compound; space group; system; functional; remark; result
α-cristobalite SiO2(101) with 2.4 OSiMe3 and 2.4 OH per nm²; -; etch step (*O)Si(CH3)3 + HF(g) → *OH + SiF(CH3)3(g) (HF breaking the last Si-O back bond), 1.63 nm² cell; transition-state theory on HSE06-D3(BJ)//r2SCAN+rVV10; r2SCAN+rVV10 missed its lab check on barriers; "log10 of the rate of crossing the barrier in s⁻¹ (from the gas at 1 Torr, per free site, 25 °C) -13.7; log10 of the rate of crossing the barrier in s⁻¹ (from the gas at 1 Torr, per free site, 250 °C) -6.9; log10 of the rate of crossing the barrier in s⁻¹ (from the gas at 1 Torr, per free site, 600 °C) -3.2; log10 of the rate constant of crossing the barrier in s⁻¹ (from the adsorbed state, 25 °C) -11.4; log10 of the rate constant of crossing the barrier in s⁻¹ (from the adsorbed state, 250 °C) -1.1; log10 of the rate constant of crossing the barrier in s⁻¹ (from the adsorbed state, 600 °C) 4.4"
an isolated pair of neutral Sr and Sn atoms; -; lowest electronic state found; scalar-relativistic r2SCAN; -; "energy of the next electron configuration found above the lowest (0.8 Å apart) 0.41 eV; energy of the next electron configuration found above the lowest (0.9 Å apart) 0.56 eV; energy of the next electron configuration found above the lowest (1 Å apart) 0.63 eV; energy of the next electron configuration found above the lowest (1.1 Å apart) 0.75 eV; energy of the next electron configuration found above the lowest (1.2 Å apart) 0.91 eV; energy of the next electron configuration found above the lowest (1.6 Å apart) 0.96 eV"
Ru; P63/mmc; (10-10) surface, 16.4 Å slab, relaxed in the 1×1 cell, cut between atomic planes 1.56 Å apart, for the Ru atom 2.22 Å below the outermost atom; r2SCAN; r2SCAN probably overstates the clean faces' magnetism; "outward displacement from the bulk site 0.02 Å; lateral displacement from the bulk site 0.00 Å; Bader charge 0.06 e; shortest Ru-Ru distance 2.601 Å; atomic magnetic moment 0.03 μB"
wurtzite BeO; P63mc; Si on Be's site, charge +2, no free-carrier scattering, 1e20 defects/cm³, averaged over directions; HSE06 (partly with r2SCAN force constants) + T-matrix and Boltzmann transport; "the same calculation in r2SCAN missed its lab check on dopants that give free carriers; the defect's scattering is probably a little low"; "lattice thermal conductivity at 200 K 331 W/(m K); lattice thermal conductivity at 400 K 155 W/(m K); lattice thermal conductivity at 600 K 107 W/(m K)"
Si(100)-(2×1), with one OH and one H on each dimer, and every OH on the same side of the row; -; "surface Si atom (bonded to 3 Si, and to Cl of the adsorbate; 1.6 Å below the adsorbate-free surface's top heavy atom) beside reacted BCl3 (split into BCl2HO (with OH from the slab, with no bond to the surface) and Cl (on Si)), coverage 0.85 per nm²"; HSE06 ΔSCF on r2SCAN+rVV10 geometries; "its lab check passed, but had no case like this; other products may be lower"; "core-level Si 2p3/2 binding energy (from the vacuum level of the adsorbate-free surface, calibrated to one measured line) 104.76 eV; core-level Si 2p3/2 binding-energy shift (relative to the substrate's own line) 1.08 eV"
reaction Ni(Me-amd)2* + H* → Ni(Me-amd)* + HMe-amd* on Al/Ni-terminated NiAl(110); -; HMe-amd: N,N'-dimethylacetamidine, Me-amd: N,N'-dimethylacetamidinate; rev-vdW-DF2; "the saddle is only one stage's, and another may be higher; DFT didn't follow the whole path"; "Ni-N distance in the transition state (breaking bond) 1.98 Å; N-H distance in the transition state (forming bond) 1.42 Å; magnitude of the transition state's imaginary frequency (rigid slab) 1163 cm-1; net Bader charge on the adsorbate in the transition state -1.63 e; zero-point correction to the forward barrier -0.05 eV"
O_i defect in amorphous In-Zn oxide, cation ratio In:Zn = 1:5; -; at a site where it rests at charge 0 as a peroxide ion, with O bonded to In at 2.13 Å, In at 2.44 Å, and O bonded to Zn at 1.97 Å, Zn at 2.07 Å, In at 2.22 Å; DD-PBE0; "a learned potential made the glass; not checked against measurements, and a related check on crystals missed; one site in one model"; "transition level below conduction band (0/-2) 1.29 eV; transition level above valence band (0/-2) 1.61 eV"
junction of two (111)-oriented face-centered cubic copper crystals separated by 2 atomic planes of (110)-oriented body-centered cubic molybdenum; -; layers named in order from the bottom, domain matching 10:8:10 in surface cells, strain within 1.1%, close-packed rows offset in azimuth by 6° then 6° relative to the preceding layer, one lead twinned relative to the other; PBEsol; "the same calculation in r2SCAN missed its lab check; an idealized interface"; work of adhesion (between the Mo and the upper Cu) 3.72 J/m²
wurtzite-structure GaN with 41.7% of its cation sites occupied by Er; -; zero stress, one Ga28Er20N48 special quasirandom structure (SQS); HSE06; not checked against measurements; "static permittivity perpendicular to c (at fixed strain) 11.03; static permittivity along c (at fixed strain) 13.69"
freestanding HfO2 membrane with (101) faces and 6 cation layers, derived from the tetragonal P42/nmc polymorph; -; indexed on a 3.6 × 3.6 × 5.2 Å cell, bare, doped with 2 N for O and 1 O vacancy per 45 Å² cell, dopants in the second cation layer; r2SCAN+rVV10; "this method missed its lab check; the doped film is only metastable; the doped film is only metastable with the dopants in the middle"; segregation energy from the film's middle (negative if favorable) -0.548 eV per N
superlattice of alternating (001) layers of rock-salt SrO and BaO; -; P4/mmm phase, stress-free 1/1 cation-layer sequence, a ≤ b along the pseudocubic axes; PBEsol on r2SCAN+rVV10 geometries; "not checked against measurements; its symmetry isn't settled"; "mean Born effective charge of O along a -2.61 e; mean Born effective charge of O along b -2.61 e; mean Born effective charge of O along c -2.60 e"
missing oxygen atom in amorphous In-Ga-Zn oxide with In, Ga and Zn in the atomic ratio 1:1:2; -; 162-atom cell, configuration 5; HSE06 + transition-state theory with r2SCAN prefactors; "a learned potential made the glass; not checked against measurements"; "log10 of the defect's diffusivity in cm²/s (charge +2, at 100 °C) -18.4; log10 of the defect's diffusivity in cm²/s (charge +2, at 200 °C) -14.9; log10 of the defect's diffusivity in cm²/s (charge +2, at 300 °C) -12.6; log10 of the defect's diffusivity in cm²/s (charge +2, at 400 °C) -11.0"